Computed values

| compound | space group | functional | remark | enthalpy of formation [eV/atom] |
|---|---|---|---|---|
| rhombohedral HfSHBr | R3m | rev-vdW-DF2 | - | -1.37 |
| orthorhombic HfMoGe | Pnma | WC | doubtful: it includes the strain energy of another functional's geometry | -0.57 |